Computed values

crystal; symmetry; system; theory; remark; result
Al3CoNiPt; P4/mmm, tetragonal; Ag_Pt defect, 1/8 substitution; r2SCAN+rVV10; -; density of states within about 0.4 eV of the Fermi level 0.415 states/eV per atom
N6NbTi4Zr; P3m1, trigonal; neutral O_i defect, supercell size: 48 atoms; GAM; -; density of states within about 0.4 eV of the Fermi level 0.399 states/eV per atom
Pd4Zr3; R-3, rhombohedral; -; HSE06 hybrid DFT; -; density of states within about 0.4 eV of the Fermi level 0.512 states/eV per atom
Al2C3Ti4V; R-3m, rhombohedral; -; r2SCAN meta-GGA; -; density of states within about 0.4 eV of the Fermi level 0.352 states/eV per atom
Sr2IrPdO6; P-1; neutral Li interstitial, 30-atom cell; r2SCAN meta-GGA; -; "density of states within about 0.4 eV of the Fermi level 0.224 states/eV per atom; spin polarisation near the Fermi level -79.47 %; net spin moment of the cell 8 μB; largest spin moment on one atom 1.171 μB"
VTaCSi; P-3m1; N substituting for C (next to 6 V), 1 in 8; r2SCAN meta-GGA; -; density of states within about 0.4 eV of the Fermi level 0.434 states/eV per atom
GeSn2Te4; P-1, triclinic; -; DFT-LDA; -; density of states within about 0.4 eV of the Fermi level 0.413 states/eV per atom
L12 NbRu3; Pm-3m, cubic; -; r2SCAN+D3(BJ)-ATM; -; density of states within about 0.4 eV of the Fermi level 1.049 states/eV per atom
Al2Ca3Ir6Nb3Zn; F222, orthorhombic; -; r2SCAN+SOC; -; "density of states within about 0.4 eV of the Fermi level 0.616 states/eV per atom; energy of mixing from CaNbIr2Al and CaNbIr2Zn in the I-4m2 structure -4.512 meV/atom"
infinite-layer CuO2Sr; P4/mmm, tetragonal; -; r2SCAN meta-GGA; -; "density of states within about 0.4 eV of the Fermi level 0.185 states/eV per atom; shear modulus (Hill average) 73.30 GPa; Young's modulus (Hill average) 183.6 GPa; elastic constant C11 268.5 GPa; elastic constant C12 125.4 GPa; elastic constant C13 48.23 GPa"
HfZrSe2Te2; P-3m1; neutral Zr vacancy, 48-atom cell; MVS; doubtful: the cell, or its vacuum, may be too small for this result; density of states within about 0.4 eV of the Fermi level 0.102 states/eV per atom
CoFe4IrSi2; P-4m2, tetragonal; Sn_Si defect, 1/8 substitution; mBEEF; -; "density of states within about 0.4 eV of the Fermi level 0.358 states/eV per atom; spin polarisation near the Fermi level 24.16 %; net spin moment of the cell 40.16 μB; largest spin moment on one atom 2.914 μB"